Simulation summary

## MgAgPdAl2 (No. 2)
MACE-MPA-0 (machine-learned potential) results
remark: doubtful
MgAg2Al2–MgPd2Al2 mixing energy (C2/m endmembers as reference): -7.234 meV atom⁻¹